{"formula": "amorphous Si68N24O8 at 2.502 g/cm³", "xc": "r²SCAN+rVV10", "remark": "a learned potential made the glass", "pressure [GPa]": -1.5}
{"formula": "non-crystalline SiN₀.₄₉₃ (density 2.723 g/cm³)", "xc": "r²SCAN+rVV10", "remark": "a learned potential made the glass", "pressure [GPa]": 1.3}